cubic Mg₁₃Al₁₆ (I4̄3m), (110) facet
functional: r2SCAN meta-GGA
E_vac − EF: 3.84 eV